With rev-vdW-DF2, we obtain for N$_2$O* dissociating into NO* and N* on Mo (110) precovered with 1.1 methylbenzene per square nanometre (surface cell area 1.75 nm²) (remark: not checked against measurements; an adsorbed state may be short-lived; it may split as it lands) a reaction energy (each species adsorbed separately) of -2.64 eV.

With optB88-vdW//rev-vdW-DF2, we obtain for the bond scission of adsorbed AlH(CH$_2$CHCH$_2$) that gives AlH* and CH$_2$CHCH$_2$* on the Al-terminated (100) surface of NiAl (remark: this method puts whole depositions too far uphill) a reaction energy (each species adsorbed separately) of -0.76 eV.

With rev-vdW-DF2//r2SCAN+rVV10, we obtain for the reaction O-H* + (O)2GaMe* → (O)3Ga* + CH4 (later ligand exchange; following O-H* + GaMe3 → O-GaMe2* + CH4 and then O-H* + O-GaMe2* → (O)2GaMe* + CH4; the grafted Ga is bonded to three O of the surface) on hydroxylated HfO$_2$(001) of the monoclinic phase, with 7.6 bridging OH groups per nm² (1.06 nm² supercell) (remark: not checked against measurements; may be largely strain) a reaction energy (to the separated products) of 1.56 eV, a reaction energy (to the adsorbed products, before desorption) of 1.41 eV and a desorption energy of the gaseous product of 0.14 eV.

With rev-vdW-DF2, we obtain for the reaction SiH3CH3* → SiH2CH3* + H* on Si-terminated PtSi(011) (axes b < a < c) precovered with 17.7 Pt per nm² (1.58 nm² cell) (remark: not checked against measurements; an adsorbed state may be short-lived; it may split as it lands) a reaction energy (each species adsorbed separately) of -1.15 eV.